DFT results

Task: estimate the PET-OMat-S (machine-learned potential) result for trigonal C4 V1 Zr5 (space group P-3m1).
Answer: formation energy per atom -0.62 eV/atom

Task: estimate the r2SCAN meta-GGA result for Ti2CrN3 (space group P-3m1) (+6.75% shear strain between [1-100] and [0001]).
Answer: magnetization M 0.44 μB per atom

Task: estimate the rSCAN result for cubic Cr2 Cu1 O4 (space group Fd-3m) (remark: doubtful).
Answer: density of states N(E) averaged over approximately EF ± 0.4 eV 0.457 states/eV per atom and spin polarization ratio near the Fermi energy 99.78 %

Q: What does DFT-LDA give for Cs2TiF6 (space group P-3m1) (+2.4% uniaxial strain along [1-100])?
A: The strain-induced change in total energy is 1.242 meV atom⁻¹ and the σ_uniaxial (tensile > 0) is 1.022 GPa.